Relaxed structures from a DFT study of these cases:
- a 2-atom Pd cluster on bare β-Si3N4(0001)
- a single Pd adatom on bare β-Si3N4(0001)
- a 3-atom Pd cluster on bare β-Si3N4(0001)
- a 4-atom Pd cluster on bare β-Si3N4(0001)
- a 5-atom Pd cluster on bare β-Si3N4(0001)
- a 6-atom Pd cluster on bare β-Si3N4(0001)

They can include metastable forms and reference structures, such as a clean host or a free molecule. Learned potentials proposed many of the starting structures, and made any amorphous part.

A slab (H18N60Pd6Si45), relaxed in r2SCAN+rVV10 with the first 60 atoms held:
129
Lattice="13.1581 0 0 -6.5791 11.3953 0 0 0 25.8" pbc="T T F"
H 10.907 0.976 2
H 6.859 1.36 2
H 1.971 1.461 2
H 4.328 4.775 2
H 0.28 5.159 2
H 8.55 5.26 2
H -2.251 8.573 2
H 6.859 8.957 2
H 1.971 9.058 2
H 4.547 1.866 2.36
H -0.658 2.726 2.36
H 9.269 3.005 2.36
H -2.032 5.664 2.36
H 5.922 6.525 2.36
H 2.69 6.803 2.36
H 4.547 9.463 2.36
H -0.657 10.323 2.36
H -3.889 10.601 2.36
N 8.772 0 3.197
Si 10.487 0.212 3.197
Si 7.731 1.379 3.197
Si 1.52 2.207 3.197
N -0.204 2.392 3.197
N 4.609 2.426 3.197
N 8.752 2.779 3.197
N 2.193 3.798 3.197
Si 3.908 4.011 3.197
Si 1.152 5.177 3.197
Si 8.099 6.006 3.197
N -1.97 6.225 3.197
N 6.376 6.19 3.197
N 2.173 6.577 3.197
N -4.386 7.597 3.197
Si -2.672 7.809 3.197
Si 7.731 8.975 3.197
Si 1.52 9.804 3.197
N -0.204 9.989 3.197
N 4.609 10.023 3.197
N -4.406 10.375 3.197
N 4.386 0 4.649
N 10.985 1.02 4.649
N 1.97 1.372 4.649
N 6.782 1.406 4.649
Si 5.059 1.591 4.649
Si -1.152 2.42 4.649
Si 9.251 3.586 4.649
N -2.193 3.798 4.649
N 4.406 4.818 4.649
N 0.203 5.205 4.649
N 8.549 5.171 4.649
Si -1.52 5.39 4.649
Si 5.427 6.218 4.649
Si 2.672 7.384 4.649
N 4.386 7.597 4.649
N -2.173 8.617 4.649
N 1.97 8.969 4.649
N 6.782 9.003 4.649
Si 5.059 9.188 4.649
Si -1.152 10.017 4.649
Si -3.908 11.183 4.649
N 8.79 0.01 6.128
Si 10.521 0.205 6.093
Si 7.755 1.4 6.089
Si 1.479 2.22 6.074
N -0.239 2.359 6.115
N 4.631 2.424 6.105
N 8.767 2.801 6.112
N 2.195 3.804 6.1
Si 3.908 4 6.094
Si 1.173 5.195 6.065
Si 8.078 6.002 6.087
N -1.916 6.205 6.127
N 6.354 6.174 6.116
N 2.17 6.615 6.121
N 8.77 7.59 6.111
Si -2.662 7.763 6.08
Si 7.734 8.97 6.074
Si 1.518 9.82 6.087
N -0.207 9.98 6.093
N 4.667 10.018 6.126
N -4.44 10.389 6.095
N 2.03 1.423 7.485
N 6.789 1.381 7.532
Si 5.064 1.522 7.525
N 0.262 5.086 7.531
N 8.639 5.21 7.507
N -2.243 8.616 7.505
N 2.006 9.053 7.55
Si -1.21 9.989 7.517
N -2.219 11.365 7.486
N 10.89 1.069 7.577
Si 9.309 3.607 7.58
N 4.363 4.801 7.56
Si 5.425 6.2 7.626
Si 2.657 7.434 7.628
N 4.385 7.588 7.639
N 6.829 8.917 7.584
Si -3.942 11.208 7.557
Si -1.096 2.41 7.689
N -2.146 3.808 7.667
Si -1.452 5.399 7.656
Si 5.074 9.188 7.664
Si 1.398 5.178 8.783
Si -5.144 8.961 8.8
Si 3.761 11.389 8.782
Si 7.675 1.48 9.028
Si 1.527 2.207 8.969
N 4.486 2.232 9.047
N -0.098 2.393 9.034
N 8.749 2.801 9.011
Si 4.064 3.942 9.045
Si 8.084 5.95 8.967
N 6.413 6.122 9.02
N 2.034 6.668 9.033
Si -2.514 7.766 9.011
Si 1.373 9.774 9.004
N 4.57 10.021 9.032
N -0.307 10.076 8.987
N -4.389 10.401 9.041
N -1.718 6.312 9.065
N 8.68 0.003 9.278
N 2.303 3.813 9.263
N -4.303 7.544 9.262
Pd 0.213 7.84 9.593
Pd 3.132 0.775 9.975
Pd 6.121 4.242 10.005
Pd -1.83 9.544 10.311
Pd 5.852 1.662 10.449
Pd 8.792 4.273 10.401

A slab (H18N60Pd6Si45), relaxed in r2SCAN+rVV10 with the first 60 atoms held:
129
Lattice="13.1581 0 0 -6.5791 11.3953 0 0 0 25.8" pbc="T T F"
H 10.907 0.976 2
H 6.859 1.36 2
H 1.971 1.461 2
H 4.328 4.775 2
H 0.28 5.159 2
H 8.55 5.26 2
H -2.251 8.573 2
H 6.859 8.957 2
H 1.971 9.058 2
H 4.547 1.866 2.36
H -0.658 2.726 2.36
H 9.269 3.005 2.36
H -2.032 5.664 2.36
H 5.922 6.525 2.36
H 2.69 6.803 2.36
H 4.547 9.463 2.36
H -0.657 10.323 2.36
H -3.889 10.601 2.36
N 8.772 0 3.197
Si 10.487 0.212 3.197
Si 7.731 1.379 3.197
Si 1.52 2.207 3.197
N -0.204 2.392 3.197
N 4.609 2.426 3.197
N 8.752 2.779 3.197
N 2.193 3.798 3.197
Si 3.908 4.011 3.197
Si 1.152 5.177 3.197
Si 8.099 6.006 3.197
N -1.97 6.225 3.197
N 6.376 6.19 3.197
N 2.173 6.577 3.197
N -4.386 7.597 3.197
Si -2.672 7.809 3.197
Si 7.731 8.975 3.197
Si 1.52 9.804 3.197
N -0.204 9.989 3.197
N 4.609 10.023 3.197
N -4.406 10.375 3.197
N 4.386 0 4.649
N 10.985 1.02 4.649
N 1.97 1.372 4.649
N 6.782 1.406 4.649
Si 5.059 1.591 4.649
Si -1.152 2.42 4.649
Si 9.251 3.586 4.649
N -2.193 3.798 4.649
N 4.406 4.818 4.649
N 0.203 5.205 4.649
N 8.549 5.171 4.649
Si -1.52 5.39 4.649
Si 5.427 6.218 4.649
Si 2.672 7.384 4.649
N 4.386 7.597 4.649
N -2.173 8.617 4.649
N 1.97 8.969 4.649
N 6.782 9.003 4.649
Si 5.059 9.188 4.649
Si -1.152 10.017 4.649
Si -3.908 11.183 4.649
N 8.787 0.01 6.094
Si 10.499 0.203 6.076
Si 7.765 1.412 6.077
Si 1.474 2.21 6.085
N -0.251 2.358 6.131
N 4.637 2.446 6.087
N 8.745 2.838 6.129
N 2.173 3.8 6.104
Si 3.885 4.002 6.085
Si 1.149 5.191 6.08
Si 8.081 6.002 6.077
N -1.922 6.202 6.127
N 6.345 6.153 6.129
N 2.15 6.619 6.127
N 8.769 7.583 6.095
Si -2.662 7.766 6.074
Si 7.746 8.97 6.09
Si 1.524 9.824 6.084
N -0.199 9.952 6.088
N 4.654 10.019 6.124
N -4.43 10.394 6.098
N 4.403 0.004 7.454
N 10.832 1.083 7.548
N 6.801 1.308 7.484
N 2.047 1.418 7.502
Si 5.1 1.555 7.506
N -2.269 8.661 7.474
Si -1.192 10.006 7.513
Si -3.862 11.228 7.516
N 4.269 4.833 7.558
N 0.218 5.046 7.556
N 8.666 5.277 7.554
Si 5.39 6.174 7.634
Si 2.647 7.428 7.636
N 6.834 8.924 7.567
N 2.054 9.074 7.555
Si 5.102 9.182 7.629
Si -1.162 2.404 7.674
Si 9.219 3.603 7.68
N 10.956 3.807 7.734
Si -1.509 5.414 7.682
N 4.384 7.595 7.671
Si 10.36 0.025 8.784
Si 1.379 5.164 8.785
Si 7.972 6.222 8.779
Si 7.67 1.448 8.994
N -0.187 2.142 9.037
Si 1.472 2.119 8.997
N 4.574 2.294 8.979
N 8.504 2.882 9.038
Si 4.002 3.897 9.006
N 6.371 5.997 9.03
N -1.783 6.403 9.033
N 1.999 6.659 9.03
Si -2.62 7.836 8.983
Si 7.753 9.158 9.036
Si 1.381 9.782 9
N -0.294 10.09 9
N 4.739 10.113 9.024
N -4.171 10.376 9.029
N 2.233 3.759 9.278
N -4.416 7.668 9.261
N 2.144 11.377 9.275
Pd 0.149 7.91 9.544
Pd 6.25 3.801 9.562
Pd 6.635 11.126 9.603
Pd -2.151 9.793 10.1
Pd 5.761 1.092 10.242
Pd 2.506 0.569 10.365

A slab (H18N60Pd6Si45), relaxed in r2SCAN+rVV10 with the first 60 atoms held:
129
Lattice="13.1581 0 0 -6.5791 11.3953 0 0 0 25.8" pbc="T T F"
H 10.907 0.976 2
H 6.859 1.36 2
H 1.971 1.461 2
H 4.328 4.775 2
H 0.28 5.159 2
H 8.55 5.26 2
H -2.251 8.573 2
H 6.859 8.957 2
H 1.971 9.058 2
H 4.547 1.866 2.36
H -0.658 2.726 2.36
H 9.269 3.005 2.36
H -2.032 5.664 2.36
H 5.922 6.525 2.36
H 2.69 6.803 2.36
H 4.547 9.463 2.36
H -0.657 10.323 2.36
H -3.889 10.601 2.36
N 8.772 0 3.197
Si 10.487 0.212 3.197
Si 7.731 1.379 3.197
Si 1.52 2.207 3.197
N -0.204 2.392 3.197
N 4.609 2.426 3.197
N 8.752 2.779 3.197
N 2.193 3.798 3.197
Si 3.908 4.011 3.197
Si 1.152 5.177 3.197
Si 8.099 6.006 3.197
N -1.97 6.225 3.197
N 6.376 6.19 3.197
N 2.173 6.577 3.197
N -4.386 7.597 3.197
Si -2.672 7.809 3.197
Si 7.731 8.975 3.197
Si 1.52 9.804 3.197
N -0.204 9.989 3.197
N 4.609 10.023 3.197
N -4.406 10.375 3.197
N 4.386 0 4.649
N 10.985 1.02 4.649
N 1.97 1.372 4.649
N 6.782 1.406 4.649
Si 5.059 1.591 4.649
Si -1.152 2.42 4.649
Si 9.251 3.586 4.649
N -2.193 3.798 4.649
N 4.406 4.818 4.649
N 0.203 5.205 4.649
N 8.549 5.171 4.649
Si -1.52 5.39 4.649
Si 5.427 6.218 4.649
Si 2.672 7.384 4.649
N 4.386 7.597 4.649
N -2.173 8.617 4.649
N 1.97 8.969 4.649
N 6.782 9.003 4.649
Si 5.059 9.188 4.649
Si -1.152 10.017 4.649
Si -3.908 11.183 4.649
N 8.796 0.011 6.119
Si 10.523 0.21 6.097
Si 7.758 1.401 6.088
Si 1.477 2.224 6.078
N -0.243 2.362 6.122
N 4.632 2.424 6.103
N 8.747 2.821 6.124
N 2.197 3.805 6.103
Si 3.909 3.998 6.094
Si 1.169 5.194 6.069
Si 8.091 6.007 6.079
N -1.914 6.201 6.131
N 6.364 6.174 6.105
N 2.171 6.611 6.115
N -4.385 7.593 6.108
Si -2.655 7.762 6.087
Si 7.734 8.968 6.072
Si 1.518 9.824 6.087
N -0.21 9.971 6.091
N 4.677 10.026 6.125
N -4.451 10.391 6.087
N 6.775 1.299 7.506
N 2.033 1.428 7.494
Si 5.074 1.51 7.511
N 0.262 5.077 7.536
N 8.679 5.255 7.528
N -2.259 8.627 7.514
N 2.004 9.049 7.546
Si -1.218 9.992 7.508
Si -3.96 11.205 7.541
N -2.237 11.363 7.492
N 10.89 1.067 7.592
Si 9.254 3.599 7.646
N 4.384 4.804 7.556
Si 5.413 6.218 7.593
Si 2.661 7.436 7.612
N 4.386 7.601 7.607
N 6.834 8.912 7.583
Si -1.108 2.421 7.701
N -2.182 3.8 7.701
Si -1.461 5.387 7.668
Si 5.079 9.196 7.658
Si 1.413 5.169 8.786
Si -5.15 8.993 8.809
Si 3.76 11.375 8.788
Si 8.027 6.086 8.864
Si 7.673 1.451 8.999
Si 1.538 2.237 8.972
N 4.551 2.255 9.03
N -0.083 2.431 9.031
N 8.532 2.886 9.02
Si 4.143 3.946 9.044
N 6.388 6.18 8.993
N 2.075 6.651 9.015
Si -2.481 7.784 9.034
Si 1.381 9.745 9.018
N -0.303 10.042 8.967
N 4.583 10.015 9.034
N -4.434 10.443 9.032
N -1.693 6.329 9.057
N 2.355 3.819 9.261
N -4.299 7.573 9.284
N 2.102 11.38 9.276
Pd 6.605 4.078 9.602
Pd 0.245 7.755 9.581
Pd 3.177 0.776 9.899
Pd -1.604 9.482 10.404
Pd 5.872 1.71 10.462
Pd 4.566 0.075 12.05

A slab (H18N60Pd6Si45), relaxed in PBEsol with the first 60 atoms held:
129
Lattice="13.1581 0 0 -6.5791 11.3953 0 0 0 25.8" pbc="T T F"
H 10.907 0.976 2
H 6.859 1.36 2
H 1.971 1.461 2
H 4.328 4.775 2
H 0.28 5.159 2
H 8.55 5.26 2
H -2.251 8.573 2
H 6.859 8.957 2
H 1.971 9.058 2
H 4.547 1.866 2.36
H -0.658 2.726 2.36
H 9.269 3.005 2.36
H -2.032 5.664 2.36
H 5.922 6.525 2.36
H 2.69 6.803 2.36
H 4.547 9.463 2.36
H -0.657 10.323 2.36
H -3.889 10.601 2.36
N 8.772 0 3.197
Si 10.487 0.212 3.197
Si 7.731 1.379 3.197
Si 1.52 2.207 3.197
N -0.204 2.392 3.197
N 4.609 2.426 3.197
N 8.752 2.779 3.197
N 2.193 3.798 3.197
Si 3.908 4.011 3.197
Si 1.152 5.177 3.197
Si 8.099 6.006 3.197
N -1.97 6.225 3.197
N 6.376 6.19 3.197
N 2.173 6.577 3.197
N -4.386 7.597 3.197
Si -2.672 7.809 3.197
Si 7.731 8.975 3.197
Si 1.52 9.804 3.197
N -0.204 9.989 3.197
N 4.609 10.023 3.197
N -4.406 10.375 3.197
N 4.386 0 4.649
N 10.985 1.02 4.649
N 1.97 1.372 4.649
N 6.782 1.406 4.649
Si 5.059 1.591 4.649
Si -1.152 2.42 4.649
Si 9.251 3.586 4.649
N -2.193 3.798 4.649
N 4.406 4.818 4.649
N 0.203 5.205 4.649
N 8.549 5.171 4.649
Si -1.52 5.39 4.649
Si 5.427 6.218 4.649
Si 2.672 7.384 4.649
N 4.386 7.597 4.649
N -2.173 8.617 4.649
N 1.97 8.969 4.649
N 6.782 9.003 4.649
Si 5.059 9.188 4.649
Si -1.152 10.017 4.649
Si -3.908 11.183 4.649
N 8.793 0.013 6.141
Si 10.524 0.211 6.102
Si 7.751 1.4 6.098
Si 1.48 2.22 6.079
N -0.241 2.356 6.122
N 4.632 2.43 6.109
N 8.768 2.801 6.119
N 2.195 3.802 6.105
Si 3.906 4.006 6.101
Si 1.172 5.193 6.071
Si 8.08 5.997 6.096
N -1.916 6.206 6.132
N 6.353 6.17 6.125
N 2.169 6.616 6.128
N 8.765 7.589 6.122
Si -2.666 7.765 6.084
Si 7.727 8.968 6.085
Si 1.526 9.82 6.094
N -0.203 9.975 6.096
N 4.673 10.02 6.135
N -4.447 10.391 6.102
N 2.036 1.424 7.493
N 6.783 1.384 7.544
Si 5.056 1.524 7.532
N 0.256 5.071 7.534
N 8.654 5.205 7.518
N -2.256 8.621 7.513
Si -1.204 9.985 7.525
N -2.216 11.36 7.478
N 10.889 1.084 7.589
Si 9.317 3.595 7.592
N 4.351 4.808 7.575
Si 5.43 6.198 7.641
Si 2.651 7.428 7.641
N 6.826 8.915 7.603
N 2.018 9.056 7.56
Si -3.939 11.203 7.568
Si -1.082 2.418 7.704
N -2.14 3.813 7.685
Si -1.453 5.409 7.665
N 4.384 7.586 7.659
Si 5.064 9.194 7.68
Si 10.321 0.001 8.79
Si 1.382 5.177 8.802
Si -5.129 8.948 8.815
Si 1.545 2.208 8.987
N 8.767 2.786 9.039
Si 8.093 5.929 8.991
N 6.411 6.099 9.049
Si -2.499 7.78 9.036
Si 1.389 9.761 9.029
N -0.302 10.063 9.007
Si 7.649 1.48 9.061
N 4.453 2.214 9.072
N -0.088 2.409 9.059
Si 4.068 3.949 9.07
N -1.672 6.33 9.087
N 1.993 6.692 9.058
N 4.553 10.022 9.057
N -4.384 10.404 9.076
N 8.666 0.005 9.31
N 2.306 3.822 9.3
N -4.29 7.529 9.293
Pd 0.178 7.827 9.569
Pd 3.159 0.736 9.944
Pd 6.156 4.209 9.978
Pd -1.82 9.596 10.291
Pd 5.809 1.655 10.45
Pd 8.774 4.233 10.412

A slab (H18N60Pd6Si45), relaxed in rev-vdW-DF2 with the first 60 atoms held:
129
Lattice="13.1581 0 0 -6.5791 11.3953 0 0 0 25.8" pbc="T T F"
H 10.907 0.976 2
H 6.859 1.36 2
H 1.971 1.461 2
H 4.328 4.775 2
H 0.28 5.159 2
H 8.55 5.26 2
H -2.251 8.573 2
H 6.859 8.957 2
H 1.971 9.058 2
H 4.547 1.866 2.36
H -0.658 2.726 2.36
H 9.269 3.005 2.36
H -2.032 5.664 2.36
H 5.922 6.525 2.36
H 2.69 6.803 2.36
H 4.547 9.463 2.36
H -0.657 10.323 2.36
H -3.889 10.601 2.36
N 8.772 0 3.197
Si 10.487 0.212 3.197
Si 7.731 1.379 3.197
Si 1.52 2.207 3.197
N -0.204 2.392 3.197
N 4.609 2.426 3.197
N 8.752 2.779 3.197
N 2.193 3.798 3.197
Si 3.908 4.011 3.197
Si 1.152 5.177 3.197
Si 8.099 6.006 3.197
N -1.97 6.225 3.197
N 6.376 6.19 3.197
N 2.173 6.577 3.197
N -4.386 7.597 3.197
Si -2.672 7.809 3.197
Si 7.731 8.975 3.197
Si 1.52 9.804 3.197
N -0.204 9.989 3.197
N 4.609 10.023 3.197
N -4.406 10.375 3.197
N 4.386 0 4.649
N 10.985 1.02 4.649
N 1.97 1.372 4.649
N 6.782 1.406 4.649
Si 5.059 1.591 4.649
Si -1.152 2.42 4.649
Si 9.251 3.586 4.649
N -2.193 3.798 4.649
N 4.406 4.818 4.649
N 0.203 5.205 4.649
N 8.549 5.171 4.649
Si -1.52 5.39 4.649
Si 5.427 6.218 4.649
Si 2.672 7.384 4.649
N 4.386 7.597 4.649
N -2.173 8.617 4.649
N 1.97 8.969 4.649
N 6.782 9.003 4.649
Si 5.059 9.188 4.649
Si -1.152 10.017 4.649
Si -3.908 11.183 4.649
N 8.789 0.012 6.142
Si 10.521 0.209 6.106
Si 7.748 1.401 6.105
Si 1.482 2.218 6.086
N -0.24 2.357 6.127
N 4.635 2.425 6.117
N 8.764 2.804 6.124
N 2.196 3.804 6.111
Si 3.912 4.005 6.109
Si 1.17 5.194 6.079
Si 8.08 5.996 6.101
N -1.914 6.206 6.138
N 6.352 6.169 6.129
N 2.169 6.617 6.132
N 8.769 7.588 6.125
Si -2.66 7.768 6.094
Si 7.731 8.969 6.088
Si 1.522 9.817 6.102
N -0.208 9.976 6.104
N 4.67 10.019 6.139
N -4.444 10.393 6.107
N 2.031 1.428 7.51
N 8.642 5.21 7.535
N -2.246 8.617 7.532
Si -1.203 9.987 7.542
N -2.219 11.363 7.504
N 10.891 1.072 7.598
N 6.788 1.385 7.563
Si 5.058 1.528 7.552
Si 9.308 3.599 7.603
N 4.362 4.798 7.591
N 0.258 5.084 7.551
Si 2.656 7.428 7.646
N 6.828 8.915 7.605
N 2.009 9.053 7.574
Si -3.945 11.206 7.579
Si -1.091 2.412 7.71
N -2.145 3.809 7.683
Si -1.457 5.405 7.675
Si 5.431 6.198 7.651
N 4.387 7.588 7.657
Si 5.072 9.194 7.685
Si 10.348 0.005 8.827
Si 1.374 5.178 8.834
Si -5.16 8.959 8.848
Si 1.527 2.2 9.011
Si 8.092 5.939 9.012
N -0.3 10.074 9.024
Si 7.665 1.476 9.079
N 4.466 2.223 9.094
N -0.107 2.401 9.076
N 8.77 2.79 9.056
Si 4.063 3.952 9.093
N 6.411 6.128 9.065
N -1.713 6.308 9.106
N 2.04 6.672 9.072
Si -2.508 7.776 9.054
Si 1.39 9.757 9.052
N 4.572 10.015 9.074
N -4.398 10.41 9.082
N 8.682 -0.001 9.326
N 2.295 3.814 9.311
N -4.3 7.543 9.308
Pd 0.213 7.802 9.639
Pd 3.131 0.747 10.024
Pd 6.129 4.257 10.072
Pd -1.798 9.557 10.369
Pd 5.836 1.66 10.504
Pd 8.814 4.257 10.452

A slab (H18N60Pd6Si45), relaxed in PBEsol with the first 60 atoms held:
129
Lattice="13.1581 0 0 -6.5791 11.3953 0 0 0 25.8" pbc="T T F"
H 10.907 0.976 2
H 6.859 1.36 2
H 1.971 1.461 2
H 4.328 4.775 2
H 0.28 5.159 2
H 8.55 5.26 2
H -2.251 8.573 2
H 6.859 8.957 2
H 1.971 9.058 2
H 4.547 1.866 2.36
H -0.658 2.726 2.36
H 9.269 3.005 2.36
H -2.032 5.664 2.36
H 5.922 6.525 2.36
H 2.69 6.803 2.36
H 4.547 9.463 2.36
H -0.657 10.323 2.36
H -3.889 10.601 2.36
N 8.772 0 3.197
Si 10.487 0.212 3.197
Si 7.731 1.379 3.197
Si 1.52 2.207 3.197
N -0.204 2.392 3.197
N 4.609 2.426 3.197
N 8.752 2.779 3.197
N 2.193 3.798 3.197
Si 3.908 4.011 3.197
Si 1.152 5.177 3.197
Si 8.099 6.006 3.197
N -1.97 6.225 3.197
N 6.376 6.19 3.197
N 2.173 6.577 3.197
N -4.386 7.597 3.197
Si -2.672 7.809 3.197
Si 7.731 8.975 3.197
Si 1.52 9.804 3.197
N -0.204 9.989 3.197
N 4.609 10.023 3.197
N -4.406 10.375 3.197
N 4.386 0 4.649
N 10.985 1.02 4.649
N 1.97 1.372 4.649
N 6.782 1.406 4.649
Si 5.059 1.591 4.649
Si -1.152 2.42 4.649
Si 9.251 3.586 4.649
N -2.193 3.798 4.649
N 4.406 4.818 4.649
N 0.203 5.205 4.649
N 8.549 5.171 4.649
Si -1.52 5.39 4.649
Si 5.427 6.218 4.649
Si 2.672 7.384 4.649
N 4.386 7.597 4.649
N -2.173 8.617 4.649
N 1.97 8.969 4.649
N 6.782 9.003 4.649
Si 5.059 9.188 4.649
Si -1.152 10.017 4.649
Si -3.908 11.183 4.649
N 8.802 0.015 6.134
Si 10.53 0.217 6.108
Si 7.754 1.4 6.097
Si 1.48 2.222 6.083
N -0.243 2.363 6.128
N 4.631 2.425 6.108
N 8.747 2.821 6.132
N 2.197 3.805 6.11
Si 3.909 4.003 6.102
Si 1.166 5.192 6.074
Si 8.094 6.006 6.087
N -1.913 6.204 6.136
N 6.364 6.174 6.113
N 2.169 6.612 6.122
N 8.768 7.596 6.115
Si -2.661 7.765 6.092
Si 7.724 8.967 6.083
Si 1.529 9.824 6.094
N -0.204 9.964 6.094
N 4.68 10.027 6.133
N -4.455 10.39 6.094
N 6.771 1.291 7.52
N 2.044 1.426 7.499
Si 5.066 1.508 7.518
N 0.251 5.056 7.536
N 8.702 5.26 7.531
N -2.279 8.631 7.525
Si -1.21 9.977 7.513
N -2.23 11.35 7.495
N 10.895 1.087 7.604
N 4.383 4.806 7.57
Si 5.421 6.216 7.607
Si 2.651 7.425 7.628
N 4.381 7.594 7.631
N 6.827 8.907 7.603
N 2.025 9.055 7.554
Si -3.958 11.196 7.554
Si -1.088 2.438 7.716
Si 9.254 3.597 7.655
N -2.181 3.805 7.726
Si -1.466 5.397 7.677
Si 5.064 9.198 7.674
Si 1.403 5.148 8.794
Si -5.135 8.977 8.822
Si 3.746 11.39 8.793
Si 8.035 6.058 8.892
Si 7.642 1.469 9.033
Si 1.571 2.23 8.993
N 8.509 2.913 9.046
N 6.384 6.158 9.022
N 2.015 6.665 9.034
Si 1.421 9.751 9.039
N -0.288 9.972 8.982
N 4.52 2.234 9.051
N -0.057 2.46 9.051
Si 4.167 3.95 9.071
N -1.645 6.352 9.076
Si -2.472 7.8 9.063
N 4.55 10.011 9.058
N -4.434 10.446 9.064
N 8.67 0.009 9.302
N 2.373 3.82 9.29
N -4.289 7.557 9.315
Pd 0.193 7.774 9.526
Pd 6.653 4.082 9.609
Pd 3.213 0.731 9.893
Pd -1.606 9.538 10.411
Pd 5.834 1.738 10.472
Pd 4.604 0.089 12.065

A slab (H18N60Pd6Si45), relaxed in rev-vdW-DF2 with the first 60 atoms held:
129
Lattice="13.1581 0 0 -6.5791 11.3953 0 0 0 25.8" pbc="T T F"
H 10.907 0.976 2
H 6.859 1.36 2
H 1.971 1.461 2
H 4.328 4.775 2
H 0.28 5.159 2
H 8.55 5.26 2
H -2.251 8.573 2
H 6.859 8.957 2
H 1.971 9.058 2
H 4.547 1.866 2.36
H -0.658 2.726 2.36
H 9.269 3.005 2.36
H -2.032 5.664 2.36
H 5.922 6.525 2.36
H 2.69 6.803 2.36
H 4.547 9.463 2.36
H -0.657 10.323 2.36
H -3.889 10.601 2.36
N 8.772 0 3.197
Si 10.487 0.212 3.197
Si 7.731 1.379 3.197
Si 1.52 2.207 3.197
N -0.204 2.392 3.197
N 4.609 2.426 3.197
N 8.752 2.779 3.197
N 2.193 3.798 3.197
Si 3.908 4.011 3.197
Si 1.152 5.177 3.197
Si 8.099 6.006 3.197
N -1.97 6.225 3.197
N 6.376 6.19 3.197
N 2.173 6.577 3.197
N -4.386 7.597 3.197
Si -2.672 7.809 3.197
Si 7.731 8.975 3.197
Si 1.52 9.804 3.197
N -0.204 9.989 3.197
N 4.609 10.023 3.197
N -4.406 10.375 3.197
N 4.386 0 4.649
N 10.985 1.02 4.649
N 1.97 1.372 4.649
N 6.782 1.406 4.649
Si 5.059 1.591 4.649
Si -1.152 2.42 4.649
Si 9.251 3.586 4.649
N -2.193 3.798 4.649
N 4.406 4.818 4.649
N 0.203 5.205 4.649
N 8.549 5.171 4.649
Si -1.52 5.39 4.649
Si 5.427 6.218 4.649
Si 2.672 7.384 4.649
N 4.386 7.597 4.649
N -2.173 8.617 4.649
N 1.97 8.969 4.649
N 6.782 9.003 4.649
Si 5.059 9.188 4.649
Si -1.152 10.017 4.649
Si -3.908 11.183 4.649
N 8.797 0.012 6.135
Si 10.525 0.215 6.111
Si 7.751 1.401 6.103
Si 1.48 2.222 6.089
N -0.245 2.361 6.134
N 4.635 2.424 6.115
N 8.745 2.824 6.137
N 2.197 3.806 6.115
Si 3.912 4.003 6.109
Si 1.164 5.194 6.083
Si 8.094 6.003 6.093
N -1.911 6.202 6.142
N 6.363 6.17 6.117
N 2.169 6.613 6.126
N -4.385 7.594 6.119
Si -2.654 7.767 6.101
Si 7.729 8.967 6.085
Si 1.523 9.82 6.102
N -0.21 9.966 6.102
N 4.68 10.027 6.137
N -4.454 10.394 6.099
N 6.774 1.293 7.536
N 2.031 1.43 7.517
Si 5.068 1.515 7.537
N -2.265 8.628 7.542
Si -1.21 9.988 7.532
N -2.237 11.359 7.515
N 10.89 1.071 7.615
N 4.386 4.801 7.584
N 0.257 5.072 7.556
N 8.687 5.259 7.55
Si 5.421 6.216 7.616
Si 2.66 7.428 7.631
N 4.387 7.599 7.623
N 6.833 8.91 7.604
N 2.009 9.049 7.57
Si -3.966 11.202 7.564
Si -1.101 2.424 7.724
Si 9.249 3.596 7.668
N -2.183 3.8 7.725
Si -1.466 5.393 7.69
Si 5.077 9.199 7.678
Si 1.391 5.163 8.837
Si 3.77 11.384 8.832
Si 8.035 6.068 8.914
Si -5.165 8.988 8.857
Si 7.662 1.448 9.047
Si 1.545 2.226 9.014
N 6.384 6.185 9.035
N -0.294 10.028 9.003
N 4.536 2.246 9.075
N -0.085 2.441 9.074
N 8.528 2.894 9.064
Si 4.148 3.955 9.093
N -1.684 6.33 9.098
N 2.083 6.649 9.052
Si -2.478 7.795 9.079
Si 1.403 9.73 9.066
N 4.583 10.005 9.076
N -4.446 10.451 9.073
N 2.352 3.816 9.309
N -4.297 7.571 9.332
N 2.107 11.382 9.321
Pd 0.245 7.718 9.622
Pd 6.635 4.09 9.661
Pd 3.186 0.741 9.95
Pd 5.854 1.709 10.518
Pd -1.575 9.496 10.462
Pd 4.577 0.063 12.151
